Calculated properties

compound; system; theory; remark; result
clean Co(0001); dicarbonyl(cyclopentadienyl)(ethyl)ruthenium adsorbed, 0.84 nm² periodic slab model; RPBE//r2SCAN+rVV10; not checked against measurements; energy of molecular adsorption, with negative values meaning bound 0.43 eV
bare Cu(111); "reaction Ru(chd)(CO)3 → Ru(chd)(CO)2* + CO* (Ru(chd)(CO)3 = tricarbonyl(1,3-cyclohexadiene)ruthenium) at a full inhibitor layer of 3-hexyne (bound by hexyne → C6H9* + ½ H2; 2.7 per nm²), less one molecule per cell,, 1.48 nm² cell, gas at 10 Pa"; transition-state theory on optB88-vdW//r2SCAN+rVV10; "not checked against measurements; the inhibitors move aside, over an unknown barrier; with estimated vibrations"; "activation energy for reaction out of the adsorbed state from the Arrhenius equation at 250 °C 0.68 eV; log10 of the rate constant from the adsorbed state in s⁻¹ at 250 °C 6.0; log10 of the back-reaction rate constant in s⁻¹ at 250 °C 6.2; lg(rf / s⁻¹) per site, reverse reaction excluded, T = 250 °C 0.6"
non-crystalline SiO2 with 4.1 surface OH groups per square nanometer; "reaction O-H* + MoO2Cl2 → O-MoO2Cl* + HCl at a full inhibitor layer of (dimethylamino)dimethyl(octyl)silane (bound by SiMe2(nOct)(NMe2) + H* → SiC10H23* + C2H7N; 2.8 per nm²), 1.45 nm² periodic slab model"; r2SCAN+rVV10; "an unconfirmed saddle; one patch of a glass that a learned potential made; the slab has a lower form"; "atoms-in-molecules (AIM) charge of the reacting O atom at the transition state -1.42 e; atoms-in-molecules (AIM) charge of the reacting H atom at the transition state 0.49 e; atoms-in-molecules (AIM) charge of the reacting Mo atom at the transition state 2.56 e; atoms-in-molecules (AIM) charge of the reacting Cl atom at the transition state -0.54 e"
amorphous HfO2 with 6.7 OH per nm²; "reaction [C4H9S]* + ZrCp(NMe2)3 → NMe2* + [C4H9S]Zr(C5H5)(NMe2)2 (ZrCp(NMe2)3 = (cyclopentadienyl)tris(dimethylamido)zirconium) at a full inhibitor layer of butanethiol (bound by BuSH + OH* → C4H9S* + H2O; 3.3 per nm²), 1.19 nm² cell, gas at 10 Pa"; transition-state theory on optB88-vdW//r2SCAN+rVV10; "not checked against measurements; from a constrained structure, not a true saddle; one patch of a glass that a learned potential made; with estimated vibrations"; "log10 of the net rate per site in s⁻¹ at 150 °C, for this reaction in the absence of competing ones -9.6; log10 of the net rate per site in s⁻¹ at 250 °C, for this reaction in the absence of competing ones -8.8; log10 of the net rate per site in s⁻¹ at 350 °C, for this reaction in the absence of competing ones -8.3"